S2 Se1 Sn5 Te2 (C2/m, monoclinic) by PET-OMat-S (machine-learned potential) → minimum optical phonon frequency ω_min at the Γ point (imaginary modes negative) -53.19 cm-1
Au2AgZn (P4/mmm), at 4 GPa by HISS → minimum optical phonon frequency ω_min at the Γ point (imaginary modes negative) 70.40 cm-1
Ag1 Cu3 Ni1 (Imm2, orthorhombic), +3% biaxial strain in (001), no Poisson relaxation by GGA-PBEsol → minimum optical phonon frequency ω_min at the Γ point (imaginary modes negative) 91.12 cm-1
Al3 N1 P2 (C222, orthorhombic) by PET-OMAD-S+D3(BJ) (machine-learned potential) → minimum optical phonon frequency ω_min at the Γ point (imaginary modes negative) 118.0 cm-1, average lattice thermal conductivity at 300 K 34.88 W m⁻¹ K⁻¹, average lattice thermal conductivity of the isotopically pure crystal at 300 K 34.89 W m⁻¹ K⁻¹
TaB (Cmcm), +0.8% biaxial strain in the (001) plane by GGA-PBEsol → minimum optical phonon frequency ω_min at the Γ point (imaginary modes negative) 165.9 cm-1
Al4 As2 P1 Sb1 (P-4m2, tetragonal) by DFT-LDA → minimum optical phonon frequency ω_min at the Γ point (imaginary modes negative) 64.02 cm-1
Cs1 S3 Si1 (P-1, triclinic), in the CsSiSe3 lattice by HISS+SOC → minimum optical phonon frequency ω_min at the Γ point (imaginary modes negative) 26.48 cm-1
LiHfCu4 (F-43m) by r²SCAN → minimum optical phonon frequency ω_min at the Γ point (imaginary modes negative) 107.2 cm-1
Hf5Te (C2/m) by r²SCAN → minimum optical phonon frequency ω_min at the Γ point (imaginary modes negative) 65.03 cm-1
Cu1 Mo1 Nb1 Zr1 (F-43m, cubic) by HSE → minimum optical phonon frequency ω_min at the Γ point (imaginary modes negative) 158.1 cm-1
Ba1 Co2 Ge1 P1 (I4mm, tetragonal) by MACE-MPA-0 (machine-learned potential) → minimum optical phonon frequency ω_min at the Γ point (imaginary modes negative) 89.47 cm-1
Mg1 Pb1 S4 Sn1 Zn1 (P2/m, monoclinic), +2.4% axial strain along [010] at fixed cross-section by CHGNet 0.3.0 (machine-learned potential) → minimum optical phonon frequency ω_min at the Γ point (imaginary modes negative) -90.17 cm-1
In6N5P (P31m) by GGA-PBEsol → minimum optical phonon frequency ω_min at the Γ point (imaginary modes negative) 75.66 cm-1
Ge1 Si6 Sn1 (Pm, monoclinic), under +2.25% shear between [100] and [001] by vdW-DF2 → minimum optical phonon frequency ω_min at the Γ point (imaginary modes negative) 58.59 cm-1
Be2 Cd1 S2 Se1 (C222, orthorhombic) by GGA-PBEsol → minimum optical phonon frequency ω_min at the Γ point (imaginary modes negative) 38.66 cm-1, orientationally averaged electronic relative permittivity εr,∞ 8.126, mean long-wavelength refractive index 2.851
Ag1 Se3 Ta1 (Cmcm, orthorhombic) by GGA-PBEsol → minimum optical phonon frequency ω_min at the Γ point (imaginary modes negative) 22.31 cm-1
Cd1 Mg2 Se5 Zn2 (R3m, rhombohedral), +0.5% equibiaxial strain in (0001) by r²SCAN → minimum optical phonon frequency ω_min at the Γ point (imaginary modes negative) 31.85 cm-1, orientationally averaged electronic relative permittivity εr,∞ 5.498, mean long-wavelength refractive index 2.345
In4NAs2P (R3m) by PET-OMAD-S (machine-learned potential) → minimum optical phonon frequency ω_min at the Γ point (imaginary modes negative) 32.09 cm-1
Ge3 Se6 Sn2 (C2, monoclinic) by PET-MAD-S 1.6 (machine-learned potential) → minimum optical phonon frequency ω_min at the Γ point (imaginary modes negative) -69.06 cm-1
Hf2 S6 Sn1 (P-3m1, trigonal) by r2SCAN+rVV10 → minimum optical phonon frequency ω_min at the Γ point (imaginary modes negative) 19.76 cm-1
Cu1 Ga2 Hf1 Pd1 (I-4m2, tetragonal), in the HfPdCuSi2 lattice by r²SCAN → minimum optical phonon frequency ω_min at the Γ point (imaginary modes negative) 105.4 cm-1
Sn1 Ta2 (P63/mmc, hexagonal), in the Ta2Al lattice by r²SCAN → minimum optical phonon frequency ω_min at the Γ point (imaginary modes negative) -82.67 cm-1
Cl6 Hf1 Li2 (R-3, rhombohedral) by rVV10 → minimum optical phonon frequency ω_min at the Γ point (imaginary modes negative) 82.66 cm-1
Al4 Co6 Nb1 Ta1 (I4/mmm, tetragonal), -2.25% biaxial strain in (001), no Poisson relaxation by r²SCAN → minimum optical phonon frequency ω_min at the Γ point (imaginary modes negative) 112.3 cm-1
Ge1 Si3 Sn6 (R3m, rhombohedral), under 4.5 GPa pressure by PET-OMAD-S (machine-learned potential) → minimum optical phonon frequency ω_min at the Γ point (imaginary modes negative) 14.47 cm-1
Al1 Co1 Ni1 Ti1 (F-43m, cubic) by PET-OMat-S (machine-learned potential) → minimum optical phonon frequency ω_min at the Γ point (imaginary modes negative) 156.2 cm-1
F6 Ti1 Zn1 (Fm-3m, cubic) by r2SCAN+D3(BJ) → minimum optical phonon frequency ω_min at the Γ point (imaginary modes negative) -51.78 cm-1, orientationally averaged electronic relative permittivity εr,∞ 2.370, mean long-wavelength refractive index 1.540, birefringence (ne − no) 0.000
Hf3SiC (Pm-3m) by GGA-PBEsol → minimum optical phonon frequency ω_min at the Γ point (imaginary modes negative) 39.87 cm-1
TlYTe2 (R3m) by r²SCAN → minimum optical phonon frequency ω_min at the Γ point (imaginary modes negative) 42.04 cm-1
S3 Se2 Sn3 Te1 (R3, rhombohedral) by HSE06+D3(BJ) → minimum optical phonon frequency ω_min at the Γ point (imaginary modes negative) 64.42 cm-1
As1 Cu1 Pd1 (P4/nmm, tetragonal) by GGA-PBEsol → minimum optical phonon frequency ω_min at the Γ point (imaginary modes negative) 52.85 cm-1
Al1 N5 Sc2 Y2 (R3m, rhombohedral), uniaxially strained by -1% along [1-100] by PET-OMAD-S+D3(BJ) (machine-learned potential) → minimum optical phonon frequency ω_min at the Γ point (imaginary modes negative) 107.0 cm-1